Crystal; System; Theory; Remark; Size of the quadrupole coupling C_Q of ⁷¹Ga (mean over 8 sites where that is Ga) [MHz]; Size of the quadrupole coupling C_Q of ⁷¹Ga (lowest of 8 sites where that is Ga) [MHz]; Size of the quadrupole coupling C_Q of ⁷¹Ga (highest of 8 sites where that is Ga) [MHz]; Scatter (1σ) of the size of the quadrupole coupling C_Q of ⁷¹Ga (over 8 sites where that is Ga) [MHz]
amorphous indium gallium zinc oxide with an atomic ratio of In:Ga:Zn = 1:1:2; "metal with a share of the trapped electrons at interstitial H (charge -1; with two electrons trapped on metals)"; LAK on r2SCAN geometries; "such values missed their lab check; a learned potential made the glass; some sites may ionize in a larger cell; some sites aren't minima in HSE06; most sites include a lasting rearrangement of the glass; most sites are probably less stable than at charge +1"; 22.0; 7.4; 31.9; 6.9